Computed values

When hexagonal Al₆ZrSc₂ (P6/mmm) is calculated with DFT (PBEsol), the mean atomic volume is 17.8 Å^3/atom.
When InGaS2 (C2/m) is calculated with MACE-MPA-0+D3(BJ) (machine-learned potential), the mean atomic volume is 24.8 Å^3/atom.
When orthorhombic Ga₄Ti₉Hf₃N₂ (Fmmm) is calculated with PET-OMAD-S (machine-learned potential), the mean atomic volume is 15.3 Å^3/atom.
When PtCu2Al (F-43m) is calculated with DFT (PBEsol), the mean atomic volume is 13.0 Å^3/atom.
When monoclinic Sc₂Cd₃MgLi₂Te₈ (C2) is calculated with DFT (PBEsol), the mean atomic volume is 33.3 Å^3/atom.
We ran PET-OMAD-S (machine-learned potential) on monoclinic Cu₂PdPt₈ (C2/m) and found that its mean atomic volume is 14.3 Å^3/atom.
When trigonal Au₂V₄CN (P3̄m1) is calculated with r2SCAN meta-GGA, the mean atomic volume is 12.3 Å^3/atom.
When cubic Ga₄V (Im3̄m) is calculated with DFT (PBEsol), the mean atomic volume is 18.7 Å^3/atom.
We ran HSE06 hybrid DFT on Cd3Y3Au2Ag (P-62m) and found that its mean atomic volume is 22.9 Å^3/atom.
We ran DFT (PBEsol) on tetragonal Y₈MgS₄ (I4/m) and found that its mean atomic volume is 24.9 Å^3/atom.
When tetragonal ScY₄S₄ (I4/m) is calculated with r2SCAN+SOC, the mean atomic volume is 22.1 Å^3/atom.
When ZrCo2Al (Pm-3m) is calculated with HSE12s (remark: doubtful), the mean atomic volume is 15.6 Å^3/atom.